Relaxed structures from a DFT study of an adlayer of C2H5 on Al-terminated D023-ZrAl3(110)

They can include metastable forms and reference structures, such as a clean host or a free molecule. Learned potentials proposed many of the starting structures, and made any amorphous part.

A slab (Al66C18H45Zr18), relaxed in rev-vdW-DF2 with the first 48 atoms held:
147
Lattice="12.1265 0 0 -0.2084 12.1247 0 0 0 27.5" pbc="T T F"
Al 6.063 0 6
Al 0.993 1.01 6
Al 8.05 2.021 6
Al 2.979 3.031 6
Al 10.036 4.042 6
Al 4.966 5.052 6
Al -0.104 6.062 6
Al 6.952 7.073 6
Al 1.882 8.083 6
Al 8.938 9.094 6
Al 3.869 10.104 6
Al 10.925 11.114 6
Al 3.529 0.505 7.417
Zr 10.662 1.439 7.417
Zr 5.437 2.602 7.417
Al 0.444 3.537 7.417
Al 7.502 4.546 7.417
Zr 2.508 5.481 7.417
Zr 9.41 6.644 7.417
Al 4.416 7.579 7.417
Al 11.474 8.588 7.417
Zr 6.481 9.523 7.417
Zr 1.256 10.685 7.417
Al 8.389 11.62 7.417
Al 6.063 0 8.834
Al 0.993 1.01 8.834
Al 8.05 2.021 8.834
Al 2.979 3.031 8.834
Al 10.036 4.042 8.834
Al 4.966 5.052 8.834
Al -0.104 6.062 8.834
Al 6.952 7.073 8.834
Al 1.882 8.083 8.834
Al 8.938 9.094 8.834
Al 3.869 10.104 8.834
Al 10.925 11.114 8.834
Zr 3.451 0.581 10.25
Al 10.584 1.516 10.25
Al 5.515 2.525 10.25
Zr 0.522 3.46 10.25
Zr 7.423 4.623 10.25
Al 2.43 5.558 10.25
Al 9.488 6.567 10.25
Zr 4.495 7.502 10.25
Zr 11.396 8.665 10.25
Al 6.403 9.599 10.25
Al 1.334 10.608 10.25
Zr 8.467 11.543 10.25
Al 10.02 4.032 11.504
Al 3.87 10.101 11.498
Al 1.003 1.026 11.727
Al 8.04 2.017 11.67
Al 2.973 3.028 11.715
Al 4.977 5.057 11.693
Al -0.098 6.034 11.686
Al 1.912 8.069 11.686
Al 8.936 9.119 11.716
Al 10.906 11.094 11.679
Al 5.834 12.114 11.68
Al 6.918 7.07 11.75
Zr 10.659 1.432 13.008
Zr 5.416 2.623 13.011
Zr 2.54 5.462 13.007
Zr 9.395 6.639 13.025
Zr 1.241 10.683 13.017
Zr 6.464 9.517 13.099
Al 7.47 4.537 13.241
Al 4.422 7.517 13.242
Al 11.583 8.486 13.276
Al 8.356 11.642 13.334
Al 3.379 0.664 13.473
Al 0.596 3.416 13.454
Al 10.075 4.03 14.099
Al 3.801 10.155 14.082
Al 10.902 11.077 14.415
Al 5.985 0.049 14.508
Al 8.034 2.084 14.521
Al 12.018 5.971 14.54
Al 9.186 8.999 14.48
Al 5.051 5.091 14.563
Al 1.929 8.108 14.552
Al 7.059 7.036 14.71
Al 0.857 0.906 14.843
Al 3.068 3.132 14.833
H 6.443 9.588 15.499
C 6.427 8.552 15.932
H 5.36 8.368 16.113
C 9.869 10.057 16.169
H 3.619 7.86 16.302
H 10.257 11.091 16.343
H 6.385 4.384 16.397
C 6.147 5.463 16.358
H 7.189 5.866 16.438
C 8.2 2.401 16.523
C 2.531 7.754 16.462
H 8.837 10.22 16.528
C 5.639 11.997 16.528
H 8.494 3.458 16.639
C 11.989 5.754 16.557
H 2.383 6.678 16.647
H 11.687 8.987 16.663
H 4.4 10.196 16.746
H 3.479 11.711 16.747
H 10.188 1.523 16.76
C 2.912 3.469 16.816
H 10.672 4.023 16.786
H 3.034 4.567 16.835
H 0.772 5.186 16.811
H 5.848 0.899 16.922
C 0.981 0.992 16.856
H 9.827 5.583 16.893
H 6.575 11.535 16.889
H 7.204 2.316 16.985
H -0.008 6.751 17.004
H 2.044 1.135 17.084
H 10.225 8.087 17.055
C 10.665 9.095 17.051
C 4.425 11.25 17.077
H 0.472 1.914 17.185
H 1.889 3.3 17.175
C 10.766 5.062 17.154
H 8.213 8.278 17.235
H 0.522 10.962 17.197
H 8.861 0.455 17.258
C 9.2 1.503 17.251
C 7.165 8.604 17.288
H 4.962 2.955 17.414
H 2.175 9.649 17.507
C 5.376 5.878 17.615
H 5.004 6.908 17.57
C 2.125 8.566 17.689
H 7.149 9.613 17.735
C 0.256 11.924 17.66
H 3.772 1.72 17.818
C 3.925 2.807 17.753
H 4.5 5.242 17.77
H 11.289 11.952 17.778
H 6.679 7.936 18.008
H 1.102 8.335 18.017
H 10.733 9.445 18.094
H 4.404 11.225 18.182
H 9.348 1.805 18.303
H 10.813 4.994 18.256
H 6.01 5.781 18.512
H 2.787 8.35 18.547
H 0.678 11.913 18.681
H 3.859 3.2 18.783

A slab (Al66C18H45Zr18), relaxed in rev-vdW-DF2 with the first 48 atoms held:
147
Lattice="12.1265 0 0 -0.2084 12.1247 0 0 0 27.5" pbc="T T F"
Al 6.063 0 6
Al 0.993 1.01 6
Al 8.05 2.021 6
Al 2.979 3.031 6
Al 10.036 4.042 6
Al 4.966 5.052 6
Al -0.104 6.062 6
Al 6.952 7.073 6
Al 1.882 8.083 6
Al 8.938 9.094 6
Al 3.869 10.104 6
Al 10.925 11.114 6
Al 3.529 0.505 7.417
Zr 10.662 1.439 7.417
Zr 5.437 2.602 7.417
Al 0.444 3.537 7.417
Al 7.502 4.546 7.417
Zr 2.508 5.481 7.417
Zr 9.41 6.644 7.417
Al 4.416 7.579 7.417
Al 11.474 8.588 7.417
Zr 6.481 9.523 7.417
Zr 1.256 10.685 7.417
Al 8.389 11.62 7.417
Al 6.063 0 8.834
Al 0.993 1.01 8.834
Al 8.05 2.021 8.834
Al 2.979 3.031 8.834
Al 10.036 4.042 8.834
Al 4.966 5.052 8.834
Al -0.104 6.062 8.834
Al 6.952 7.073 8.834
Al 1.882 8.083 8.834
Al 8.938 9.094 8.834
Al 3.869 10.104 8.834
Al 10.925 11.114 8.834
Zr 3.451 0.581 10.25
Al 10.584 1.516 10.25
Al 5.515 2.525 10.25
Zr 0.522 3.46 10.25
Zr 7.423 4.623 10.25
Al 2.43 5.558 10.25
Al 9.488 6.567 10.25
Zr 4.495 7.502 10.25
Zr 11.396 8.665 10.25
Al 6.403 9.599 10.25
Al 1.334 10.608 10.25
Zr 8.467 11.543 10.25
Al 1.891 8.083 11.469
Al 0.98 1.001 11.645
Al 10.034 4.055 11.641
Al 8.058 2.007 11.678
Al 2.96 3.008 11.736
Al 5.005 5.06 11.727
Al -0.09 6.091 11.694
Al 6.971 7.088 11.652
Al 8.948 9.117 11.725
Al 3.859 10.092 11.652
Al 10.901 11.105 11.716
Al 5.858 12.123 11.679
Zr 10.673 1.455 12.998
Zr 5.438 2.594 13.018
Zr 2.547 5.488 13.007
Zr 9.423 6.658 12.992
Zr 6.481 9.516 13.035
Zr 1.23 10.684 12.992
Al 3.494 0.529 13.314
Al 7.498 4.548 13.34
Al 4.516 7.482 13.343
Al 0.499 3.547 13.387
Al 11.332 8.72 13.415
Al 8.459 11.557 13.445
Al 1.888 8.057 14.034
Al 0.995 1.019 14.351
Al 10.086 4.051 14.394
Al 6.978 7.073 14.371
Al 3.864 10.014 14.406
Al -0.039 6.12 14.53
Al 5.786 12.058 14.534
Al 8.075 2.015 14.557
Al 2.973 3.002 14.707
Al 5.049 5.012 14.709
Al 8.893 9.032 14.804
Al 10.948 11.217 14.791
H 4.184 0.334 16.22
H 0.109 7.93 16.264
H 2.219 9.137 16.331
C 3.261 9.506 16.299
C 5.275 0.405 16.385
H 5.467 1.489 16.45
C 9.886 4.429 16.365
C 0.117 6.837 16.439
H 8.086 0.416 16.482
C 8.369 1.486 16.51
H 9.837 5.523 16.473
H 4.174 7.538 16.465
H 9.47 1.47 16.558
H 8.881 4.065 16.61
C 2.714 2.851 16.711
C 5.378 5.083 16.709
H 2.266 6.45 16.695
H 8.989 7.601 16.843
C 9.106 8.7 16.781
H 3.219 10.466 16.842
C 10.983 11.4 16.8
H 11.286 0.371 16.916
H 0.846 1.729 16.944
H 7.496 5.588 16.906
H 2.294 3.833 16.986
H 5.529 4.019 16.965
H 11.959 4.051 16.954
H 11.316 6.64 16.997
C 4.187 8.51 16.983
H 5.228 8.859 16.966
H 2.315 0.738 17.114
H 3.733 2.827 17.131
H 6.41 6.985 17.076
H 10.14 8.901 17.093
H 0.975 10.945 17.107
H 4.414 5.368 17.166
H 10.01 11.147 17.241
C 1.882 1.729 17.325
H 10.853 2.729 17.335
C 10.936 3.825 17.292
C 6.519 5.91 17.297
C 1.335 6.464 17.286
H 7.07 9.186 17.418
H -0.103 9.617 17.546
C -0.004 10.713 17.552
H 1.224 5.466 17.733
C 8.11 9.376 17.72
H 8.232 10.469 17.734
H 5.153 10.784 17.705
C 5.426 11.845 17.702
C 7.814 2.126 17.787
H 6.727 2.281 17.758
H 6.497 11.897 17.927
H 8.271 3.099 18.005
H 3.908 8.325 18.036
H 1.487 7.174 18.118
H 10.844 4.2 18.328
H 1.804 1.815 18.424
H 6.574 5.824 18.397
H 5.105 0.195 18.548
H 0.036 11.03 18.609
H 8.021 1.486 18.663
H 8.217 9.022 18.761

A slab (Al66C18H45Zr18), relaxed in rev-vdW-DF2 with the first 48 atoms held:
147
Lattice="12.1265 0 0 -0.2084 12.1247 0 0 0 27.5" pbc="T T F"
Al 6.063 0 6
Al 0.993 1.01 6
Al 8.05 2.021 6
Al 2.979 3.031 6
Al 10.036 4.042 6
Al 4.966 5.052 6
Al -0.104 6.062 6
Al 6.952 7.073 6
Al 1.882 8.083 6
Al 8.938 9.094 6
Al 3.869 10.104 6
Al 10.925 11.114 6
Al 3.529 0.505 7.417
Zr 10.662 1.439 7.417
Zr 5.437 2.602 7.417
Al 0.444 3.537 7.417
Al 7.502 4.546 7.417
Zr 2.508 5.481 7.417
Zr 9.41 6.644 7.417
Al 4.416 7.579 7.417
Al 11.474 8.588 7.417
Zr 6.481 9.523 7.417
Zr 1.256 10.685 7.417
Al 8.389 11.62 7.417
Al 6.063 0 8.834
Al 0.993 1.01 8.834
Al 8.05 2.021 8.834
Al 2.979 3.031 8.834
Al 10.036 4.042 8.834
Al 4.966 5.052 8.834
Al -0.104 6.062 8.834
Al 6.952 7.073 8.834
Al 1.882 8.083 8.834
Al 8.938 9.094 8.834
Al 3.869 10.104 8.834
Al 10.925 11.114 8.834
Zr 3.451 0.581 10.25
Al 10.584 1.516 10.25
Al 5.515 2.525 10.25
Zr 0.522 3.46 10.25
Zr 7.423 4.623 10.25
Al 2.43 5.558 10.25
Al 9.488 6.567 10.25
Zr 4.495 7.502 10.25
Zr 11.396 8.665 10.25
Al 6.403 9.599 10.25
Al 1.334 10.608 10.25
Zr 8.467 11.543 10.25
Al -0.095 6.086 11.455
Al 6.953 7.094 11.636
Al 1.881 8.058 11.615
Al 3.86 10.088 11.645
Al 6.065 0 11.684
Al 0.988 0.994 11.656
Al 8.06 2.006 11.677
Al 2.953 3.015 11.744
Al 10.058 4.057 11.668
Al 4.981 5.072 11.746
Al 8.951 9.122 11.72
Al 10.903 11.106 11.718
Zr 10.678 1.449 13.002
Zr 5.438 2.595 13.006
Zr 9.393 6.66 12.974
Zr 6.485 9.524 13.029
Zr 1.229 10.665 13.008
Zr 2.499 5.483 13.09
Al 3.512 0.503 13.319
Al 7.51 4.544 13.343
Al 4.463 7.541 13.265
Al 0.548 3.436 13.418
Al 11.32 8.721 13.444
Al 8.455 11.575 13.453
Al 11.91 6.027 13.986
Al 6.922 7.082 14.341
Al 1.835 8.105 14.276
Al 1.003 0.967 14.376
Al 10.071 4.039 14.443
Al 3.848 10.046 14.436
Al 8.076 2.035 14.541
Al 5.808 12.076 14.553
Al 3.056 2.902 14.724
Al 5.12 4.943 14.694
Al 8.822 9.057 14.803
Al 10.941 11.203 14.79
H 2.329 5.683 15.454
C 2.124 6.747 15.782
H 3.091 7.057 16.2
H 4.344 0.541 16.315
C 5.442 0.552 16.421
H 5.705 1.623 16.378
C 10.203 4.543 16.402
C 3.562 9.727 16.426
H 8.221 0.522 16.512
C 8.492 1.594 16.489
H 9.594 1.591 16.491
H 10.344 5.635 16.455
H 0.055 6.498 16.538
H 2.589 9.248 16.62
C 2.76 2.857 16.734
C 5.371 5.162 16.695
H 9.195 7.466 16.713
H 4.751 7.917 16.652
C 9.273 8.569 16.714
H 0.13 3.902 16.779
H 9.196 4.373 16.805
H 7.536 5.403 16.848
C 11.003 11.374 16.798
H 11.29 0.342 16.944
H 0.954 1.624 16.945
C 1.078 6.707 16.899
H 6.653 6.94 16.884
H 10.342 8.782 16.863
H 5.668 9.399 16.875
H 3.47 10.734 16.863
H 2.299 3.827 16.993
H 1.016 10.946 16.979
H 5.393 4.117 17.051
H 4.455 5.604 17.123
C 4.691 8.933 17.07
H 2.473 0.742 17.214
H 3.773 2.879 17.169
C 11.257 3.82 17.233
C 6.615 5.883 17.208
H 11.036 2.746 17.323
H 10.056 11.086 17.273
C 1.972 1.711 17.365
H 1.027 7.684 17.405
H -0.021 9.585 17.413
C 0.065 10.682 17.466
H 6.913 2.559 17.702
H 1.313 5.946 17.662
C 7.976 2.286 17.756
H 8.343 10.233 17.823
C 5.622 12.097 17.783
H 7.418 8.733 17.867
C 8.439 9.137 17.866
H 6.689 11.848 17.861
H 8.531 3.204 17.98
H 5.064 11.185 18.017
H 4.576 8.829 18.165
H 11.33 4.225 18.258
H 6.668 5.905 18.312
H 1.843 1.84 18.454
H 0.156 10.951 18.533
H 5.612 0.693 18.59
H 8.093 1.631 18.635
H 8.884 8.889 18.845

A slab (Al66C22H55Zr18), relaxed in rev-vdW-DF2 with the first 48 atoms held:
161
Lattice="12.1265 0 0 -0.2084 12.1247 0 0 0 27.5" pbc="T T F"
Al 6.063 0 6
Al 0.993 1.01 6
Al 8.05 2.021 6
Al 2.979 3.031 6
Al 10.036 4.042 6
Al 4.966 5.052 6
Al -0.104 6.062 6
Al 6.952 7.073 6
Al 1.882 8.083 6
Al 8.938 9.094 6
Al 3.869 10.104 6
Al 10.925 11.114 6
Al 3.529 0.505 7.417
Zr 10.662 1.439 7.417
Zr 5.437 2.602 7.417
Al 0.444 3.537 7.417
Al 7.502 4.546 7.417
Zr 2.508 5.481 7.417
Zr 9.41 6.644 7.417
Al 4.416 7.579 7.417
Al 11.474 8.588 7.417
Zr 6.481 9.523 7.417
Zr 1.256 10.685 7.417
Al 8.389 11.62 7.417
Al 6.063 0 8.834
Al 0.993 1.01 8.834
Al 8.05 2.021 8.834
Al 2.979 3.031 8.834
Al 10.036 4.042 8.834
Al 4.966 5.052 8.834
Al -0.104 6.062 8.834
Al 6.952 7.073 8.834
Al 1.882 8.083 8.834
Al 8.938 9.094 8.834
Al 3.869 10.104 8.834
Al 10.925 11.114 8.834
Zr 3.451 0.581 10.25
Al 10.584 1.516 10.25
Al 5.515 2.525 10.25
Zr 0.522 3.46 10.25
Zr 7.423 4.623 10.25
Al 2.43 5.558 10.25
Al 9.488 6.567 10.25
Zr 4.495 7.502 10.25
Zr 11.396 8.665 10.25
Al 6.403 9.599 10.25
Al 1.334 10.608 10.25
Zr 8.467 11.543 10.25
Al 3.87 10.092 11.456
Al 8.042 2.039 11.637
Al 4.962 5.044 11.617
Al 0.987 1.023 11.705
Al 2.953 3.035 11.692
Al 10.066 4.052 11.676
Al -0.102 6.066 11.68
Al 1.897 8.082 11.661
Al 8.903 9.044 11.651
Al 10.867 11.067 11.726
Al 5.826 12.121 11.67
Al 6.918 7.006 11.856
Zr 10.643 1.428 12.993
Zr 5.401 2.638 12.961
Zr 2.556 5.486 12.975
Zr 1.247 10.703 12.985
Zr 9.41 6.655 13.205
Al 4.362 7.58 13.193
Zr 6.479 9.492 13.155
Al 7.56 4.44 13.251
Al 11.551 8.546 13.31
Al 8.287 11.701 13.298
Al 3.36 0.694 13.369
Al 0.548 3.459 13.353
Al 3.79 10.218 14.002
Al 5.037 5.127 14.37
Al 9.127 9.347 14.372
Al 5.886 0.069 14.482
Al 7.982 1.987 14.476
Al 10.103 3.963 14.537
Al 0.114 5.992 14.545
Al 1.911 8.176 14.498
Al 11.002 11.163 14.479
Al 0.91 1.006 14.761
Al 3.136 3.117 14.772
Al 6.954 7.02 15
H 5.854 9.592 15.333
H 9.752 6.7 15.453
C 8.773 6.99 15.921
C 6.184 8.683 15.912
H 5.208 8.22 16.119
H 10.751 2.25 16.151
H 11.861 3.588 16.218
H 5.479 4.454 16.186
H 8.893 8.061 16.16
C 9.798 10.347 16.18
C 5.962 5.457 16.289
H 3.573 8.56 16.271
H 3.117 11.234 16.324
H 10.031 11.435 16.276
C 5.264 0.136 16.431
C 10.797 3.333 16.38
H 6.989 5.096 16.441
C 2.566 8.138 16.412
H 8.714 10.435 16.375
H 4.857 1.16 16.452
C 7.752 2.197 16.479
H 6.666 2.259 16.647
H 3.289 4.735 16.611
C 12.002 6.275 16.55
H 2.736 7.065 16.581
H 11.896 7.371 16.591
H 8.142 3.199 16.717
C 3.038 3.663 16.712
H 10.99 5.886 16.687
C 1.227 1.113 16.752
H 2.303 0.959 16.91
H 1.967 3.682 16.94
C 4.009 11.296 16.972
H 6.128 0.142 17.107
H 8.047 0.134 17.137
H 1.011 2.135 17.079
H 11.545 9.378 17.053
H 4.403 10.279 17.088
H 8.79 5.197 17.179
C 6.759 9.222 17.243
H 6.941 10.305 17.187
H 9.47 1.15 17.338
C 8.758 6.288 17.291
C 10.503 9.601 17.311
H 0.336 11.233 17.282
C 8.374 1.15 17.4
H 4.34 6.36 17.459
H 10.022 8.644 17.548
H 1.77 9.871 17.47
C 0.437 0.145 17.622
H 11.488 0.387 17.623
C 5.391 6.067 17.573
C 1.954 8.802 17.639
H 7.694 8.751 17.575
H 4.89 3.053 17.745
H 1.75 6.059 17.72
C 0.69 5.79 17.752
C 3.799 3.078 17.903
C 10.481 3.534 17.864
H 0.646 4.702 17.865
H 7.865 6.541 17.876
H 9.63 6.574 17.9
H 5.934 6.962 17.896
H 1.005 8.344 17.941
H 3.641 11.605 17.969
H 3.489 2.048 18.126
H 9.445 3.296 18.132
H 6.034 9.085 18.061
H 10.674 4.555 18.209
H 10.51 10.2 18.236
H 5.447 5.339 18.398
H 8.108 1.31 18.461
H 11.123 2.872 18.475
H 2.63 8.728 18.511
H 0.769 0.174 18.677
H 0.28 6.216 18.687
H 3.618 3.672 18.817

A slab (Al66C22H55Zr18), relaxed in rev-vdW-DF2 with the first 48 atoms held:
161
Lattice="12.1265 0 0 -0.2084 12.1247 0 0 0 27.5" pbc="T T F"
Al 6.063 0 6
Al 0.993 1.01 6
Al 8.05 2.021 6
Al 2.979 3.031 6
Al 10.036 4.042 6
Al 4.966 5.052 6
Al -0.104 6.062 6
Al 6.952 7.073 6
Al 1.882 8.083 6
Al 8.938 9.094 6
Al 3.869 10.104 6
Al 10.925 11.114 6
Al 3.529 0.505 7.417
Zr 10.662 1.439 7.417
Zr 5.437 2.602 7.417
Al 0.444 3.537 7.417
Al 7.502 4.546 7.417
Zr 2.508 5.481 7.417
Zr 9.41 6.644 7.417
Al 4.416 7.579 7.417
Al 11.474 8.588 7.417
Zr 6.481 9.523 7.417
Zr 1.256 10.685 7.417
Al 8.389 11.62 7.417
Al 6.063 0 8.834
Al 0.993 1.01 8.834
Al 8.05 2.021 8.834
Al 2.979 3.031 8.834
Al 10.036 4.042 8.834
Al 4.966 5.052 8.834
Al -0.104 6.062 8.834
Al 6.952 7.073 8.834
Al 1.882 8.083 8.834
Al 8.938 9.094 8.834
Al 3.869 10.104 8.834
Al 10.925 11.114 8.834
Zr 3.451 0.581 10.25
Al 10.584 1.516 10.25
Al 5.515 2.525 10.25
Zr 0.522 3.46 10.25
Zr 7.423 4.623 10.25
Al 2.43 5.558 10.25
Al 9.488 6.567 10.25
Zr 4.495 7.502 10.25
Zr 11.396 8.665 10.25
Al 6.403 9.599 10.25
Al 1.334 10.608 10.25
Zr 8.467 11.543 10.25
Al 3.877 10.093 11.469
Al 0.995 1.015 11.71
Al 8.034 2.031 11.654
Al 2.958 3.033 11.703
Al 10.054 4.038 11.694
Al 4.978 5.066 11.701
Al -0.103 6.064 11.666
Al 1.911 8.076 11.66
Al 8.918 9.103 11.702
Al 10.898 11.08 11.678
Al 5.824 12.121 11.689
Al 6.937 7.048 11.794
Zr 10.645 1.409 12.988
Zr 5.4 2.644 12.996
Zr 2.532 5.472 12.998
Zr 1.254 10.678 12.978
Zr 9.426 6.669 13.057
Zr 6.475 9.491 13.126
Al 4.39 7.543 13.208
Al 11.568 8.542 13.247
Al 3.387 0.649 13.334
Al 0.517 3.471 13.349
Al 8.327 11.628 13.302
Al 7.471 4.587 13.379
Al 3.822 10.179 14.04
Al 10.859 11.14 14.424
Al 5.951 0.013 14.495
Al 7.999 2.013 14.462
Al -0.002 6.015 14.515
Al 1.921 8.152 14.51
Al 9.205 9.099 14.467
Al 10.058 4.048 14.559
Al 4.919 5.111 14.643
Al 0.825 1.031 14.721
Al 3.037 3.016 14.75
H 6.053 9.342 15.409
Al 7.678 7.044 15.455
C 6.398 8.498 16.066
H 10.717 2.306 16.208
H 11.853 3.629 16.23
H 5.463 7.939 16.224
H 3.679 8.579 16.222
C 9.825 10.347 16.171
H 3.332 10.988 16.318
H 9.849 11.457 16.264
C 5.34 0.106 16.439
C 10.783 3.395 16.382
C 2.673 8.159 16.392
H 8.74 10.215 16.355
H 1.056 11.355 16.363
H 4.841 1.089 16.466
C 7.756 2.209 16.465
C 11.993 6.457 16.493
H -0.022 7.553 16.484
C 1.266 0.321 16.551
H 6.667 2.232 16.619
C 5.467 5.067 16.577
H 2.866 7.09 16.56
H 2.317 0.57 16.744
C 2.588 3.234 16.71
H 8.092 3.234 16.69
H 5.347 3.969 16.658
H 2.61 4.337 16.718
H 6.557 5.189 16.653
H 10.923 6.289 16.659
H 1.519 2.987 16.799
H 9.102 5.445 16.774
C 4.197 11.165 16.982
H 6.212 0.189 17.098
C 8.537 6.325 17.117
H 4.701 10.204 17.128
H 8.13 0.168 17.166
H 9.305 7.116 17.212
H 11.72 9.893 17.154
C 10.644 9.729 17.301
C 8.403 1.203 17.416
H 9.499 1.255 17.387
H 10.494 8.645 17.371
C 6.87 9.122 17.405
H 6.895 10.221 17.358
H 1.889 9.88 17.501
H 11.473 0.446 17.621
H 1.71 6.13 17.643
C 2.084 8.809 17.642
H 0.589 4.779 17.716
C 0.647 5.871 17.667
H 7.867 8.786 17.725
C 0.419 0.631 17.785
C 10.41 3.711 17.832
H 3.697 5.599 17.76
C 4.785 5.739 17.767
H 4.969 6.822 17.801
C 3.32 2.708 17.948
H 4.408 2.859 17.91
H 1.142 8.344 17.956
H 3.763 11.45 17.958
H 3.154 1.634 18.107
H 0.515 1.683 18.087
H 9.365 3.486 18.07
H 10.575 4.76 18.09
H 6.183 8.859 18.225
H 10.371 10.172 18.273
H 8.102 1.372 18.466
H 11.028 3.111 18.524
H 7.426 5.089 18.546
C 7.965 6.046 18.51
H 2.781 8.721 18.495
H 0.726 0.015 18.649
H 0.251 6.254 18.627
H 5.151 5.322 18.72
H 2.958 3.224 18.856
H 7.27 6.824 18.854
H 8.774 5.978 19.258

A slab (Al66C22H55Zr18), relaxed in rev-vdW-DF2 with the first 48 atoms held:
161
Lattice="12.1265 0 0 -0.2084 12.1247 0 0 0 27.5" pbc="T T F"
Al 6.063 0 6
Al 0.993 1.01 6
Al 8.05 2.021 6
Al 2.979 3.031 6
Al 10.036 4.042 6
Al 4.966 5.052 6
Al -0.104 6.062 6
Al 6.952 7.073 6
Al 1.882 8.083 6
Al 8.938 9.094 6
Al 3.869 10.104 6
Al 10.925 11.114 6
Al 3.529 0.505 7.417
Zr 10.662 1.439 7.417
Zr 5.437 2.602 7.417
Al 0.444 3.537 7.417
Al 7.502 4.546 7.417
Zr 2.508 5.481 7.417
Zr 9.41 6.644 7.417
Al 4.416 7.579 7.417
Al 11.474 8.588 7.417
Zr 6.481 9.523 7.417
Zr 1.256 10.685 7.417
Al 8.389 11.62 7.417
Al 6.063 0 8.834
Al 0.993 1.01 8.834
Al 8.05 2.021 8.834
Al 2.979 3.031 8.834
Al 10.036 4.042 8.834
Al 4.966 5.052 8.834
Al -0.104 6.062 8.834
Al 6.952 7.073 8.834
Al 1.882 8.083 8.834
Al 8.938 9.094 8.834
Al 3.869 10.104 8.834
Al 10.925 11.114 8.834
Zr 3.451 0.581 10.25
Al 10.584 1.516 10.25
Al 5.515 2.525 10.25
Zr 0.522 3.46 10.25
Zr 7.423 4.623 10.25
Al 2.43 5.558 10.25
Al 9.488 6.567 10.25
Zr 4.495 7.502 10.25
Zr 11.396 8.665 10.25
Al 6.403 9.599 10.25
Al 1.334 10.608 10.25
Zr 8.467 11.543 10.25
Al 1.909 8.103 11.458
Al 4.995 5.034 11.648
Al 0.999 0.989 11.719
Al 8.035 2.023 11.671
Al 10.034 4.051 11.654
Al -0.094 6.099 11.685
Al 6.941 7.046 11.674
Al 8.932 9.108 11.714
Al 3.863 10.112 11.684
Al 5.87 12.122 11.709
Al 2.978 2.996 11.758
Al 10.894 11.079 11.792
Zr 10.677 1.433 13.017
Zr 2.566 5.501 12.976
Zr 9.397 6.666 12.992
Zr 6.467 9.477 13.001
Zr 5.464 2.613 13.101
Zr 1.233 10.666 13.063
Al 7.526 4.587 13.177
Al 4.471 7.546 13.184
Al 11.392 8.576 13.238
Al 0.503 3.572 13.357
Al 8.386 11.584 13.373
Al 3.453 0.552 13.488
Al 1.85 8.018 14.021
Al 8.25 2.123 14.419
Al 5.001 5.165 14.401
Al 10.146 4.058 14.45
Al 0.007 6.077 14.534
Al 6.907 7.025 14.466
Al 3.838 9.934 14.531
Al 0.934 1.222 14.601
Al 5.768 11.837 14.561
Al 8.855 8.937 14.741
Al 2.98 3.168 14.87
H 6.008 2.553 15.583
H 0.665 10.45 15.598
H 11.301 9.521 15.69
Al 10.758 12.06 15.653
C 7.021 2.285 16.005
C 6.213 5.892 16.147
H 3.575 7.999 16.073
C 11.799 10.404 16.127
H 6.93 1.205 16.162
H 5.865 4.842 16.27
H 7.3 5.713 16.274
H 0.101 7.831 16.334
H 2.124 8.981 16.252
C 3.232 9.026 16.293
C 9.828 4.477 16.406
H 9.73 5.572 16.439
C 0.129 6.735 16.455
H 4.284 11.319 16.543
C 5.173 11.966 16.528
H 4.972 0.861 16.613
C 0.939 1.175 16.648
H 8.832 4.084 16.634
H 8.716 0.064 16.734
H 3.428 4.716 16.662
C 8.703 9.285 16.707
H 7.634 9.562 16.747
H 9.511 1.617 16.812
H 4.564 3.384 16.78
C 3.485 3.621 16.809
H 2.28 6.504 16.793
H 2.016 11.543 16.794
H 3.068 0.957 16.886
H 0.984 2.251 16.881
C 9.662 0.548 17.035
H 11.323 6.487 16.977
H 9.243 10.179 17.039
H 11.88 4.131 17.092
C 2.153 0.44 17.192
H 0.032 0.856 17.2
H 5.942 7.772 17.229
C 1.325 6.346 17.318
H 4.553 6.677 17.327
C 5.651 6.715 17.304
C 7.106 2.854 17.429
C 10.845 3.982 17.432
H 8.467 7.196 17.362
H 7.119 3.948 17.497
H 10.732 2.909 17.63
H 1.292 5.289 17.609
C -0.096 10.136 17.624
H 10.041 7.893 17.742
C 8.969 8.125 17.671
C 3.607 9.346 17.745
H 0.668 9.364 17.813
H 6.416 10.632 17.757
C 6 11.648 17.776
H 7.056 0.207 17.915
H 8.012 2.492 17.935
H 4.693 9.379 17.889
H 6.244 2.505 18.025
H 11.1 9.778 18.085
H 3.2 10.309 18.081
C 2.995 3.31 18.228
H 0.208 11.032 18.181
H 2.158 0.369 18.294
H 1.902 3.354 18.336
H 6.015 6.335 18.274
H 1.363 6.936 18.252
H 10.744 4.508 18.4
H 3.208 8.571 18.423
C 9.878 0.356 18.541
H 3.318 2.318 18.566
H 8.615 8.358 18.691
H 5.374 11.724 18.684
H 9.684 11.417 18.821
H 10.83 0.792 18.888
H 3.415 4.042 18.94
H 9.079 0.832 19.137
